Calculated properties

With PET-MAD-S 1.6 (machine-learned potential), we obtain for PbSnO3 (space group Amm2) (+1.5% biaxial strain in the (010) plane) a strain energy of 4.897 meV atom⁻¹ and an average in-plane stress (tensile positive) of 3.637 GPa.